Q: What does ωB97M-V//ωB97X-D3(BJ) give for the gas-phase ion-pair formation e⁻ + 4-CF3C6H4NH2 → C7H6F2N⁺ (SMILES Nc1ccc([C](F)F)cc1) + F⁻ + e⁻ (parent molecule: 4-(trifluoromethyl)aniline) (remark: not checked against measurements)?
A: The thermodynamic threshold energy at 0 K is 7.76 eV.

Task: estimate the optB88-vdW//rev-vdW-DF2 result for the reaction Al(CH3CH(CH2)CH3)(Me-amd)* → Al(CH3CH(CH2)CH3)* + Me-amd* on Al-terminated RuAl(100) (Me-amd: N,N'-dimethylacetamidinate) (remark: this method puts whole depositions too far uphill).
Answer: surface reaction energy ΔE, each adsorbate in its own cell 0.63 eV

Q: What does r²SCAN+rVV10 give for w-AlN:Gd with Gd at 16.7% of cation sites (ε = -2% (biaxial), (0001) film, Al40Gd8N48 SQS supercell, collective wurtzite-to-wurtzite inversion via the layered-hexagonal geometry)?
A: The switched charge density along c divided by two (P_s) is 131.5 μC/cm2, the average anion displacement relative to the cations is 1.261 Å and the effective anion charge averaged over the switching path is -2.92 e.

Q: What does DFT-r2SCAN give for tin on a titanium site at an I2-type (0001) stacking fault in titanium (P63/mmc) (remark: this method probably overstates the magnetism)?
A: The nearest-neighbour distance of Sn at the site closest to the fault plane is 2.933 Å, the shortest bond length of Sn in the bulk-like region away from the fault is 2.912 Å and the defect relaxation volume away from the fault, in the bulk-like region is 3.3 Å³.